compound & system & functional & remark & quadrupole coupling eQVzz/h of ²⁷Al [MHz] & net spin on the atom (in its Voronoi cell) [electrons] \\
\hline
wurtzite AlN & sulfur-on-nitrogen substitution next to a vacancy on the aluminum sublattice (SN–VAl), charge +1, spin 3/2, about Cs symmetry, nucleus: Al with 4 N at 1.88 to 1.89 Å, 1.88 Å from the atom with the most spin, mean of 2 alike, the higher in isotropic coupling's size of 2 such & DD-PBE0 on HSE06 geometries & the ground state is unsure & -2.74 & -0.001 \\